First-principles data

| compound | method | remark | result |
|---|---|---|---|
| 1L MoTe₂ supported on NiTe₂ | r2SCAN+rVV10 | - | energy per unit area to separate the interface into unrelaxed slabs 0.306 J/m^2; vertical distance between the monolayer and the surface 3.64 Å; WF of the contact 4.663 eV; vacuum level change (sheet-covered minus bare surface) -0.231 eV |
| YGa/Ge(110) Schottky junction | r2SCAN with HSE06 band edges | this method failed its lab check | electron barrier height 0.55 eV; hole barrier height 0.11 eV |